Computed values

* gallium nitride, (V_N–As_N) defect complex, charge 0, spin 1/2, about Cs symmetry, nucleus: Ga with 2 N at 1.96 to 1.97 Å, 1 As at 2.31 Å and 1 Ga at 2.61 Å, 3.15 Å from the atom with the most spin: DD-PBE0 on HSE06 geometries ⁶⁹Ga quadrupolar coupling constant CQ 13.9 MHz, Voronoi atomic spin population ρ 0.140 electrons